With r²SCAN, we obtain for SrLa₃Ru (Cmmm) a reflectance dip wavelength of 400 nm and a reflectance at the dip of 50 %.